Crystal, Symmetry, Functional, Remark, net spin moment [μ_B/atom]
Ba2CuFeO5, #47, r2SCAN+U, -, 0.5
Ti6Sn5, P63/mmc, r2SCAN+rVV10, the magnetic order is undecided, 0.0
alpha-cadmium sulfate, -, r2SCAN+rVV10, -, 0.0
Hf5NiSb2, #140, r2SCAN, -, 0.2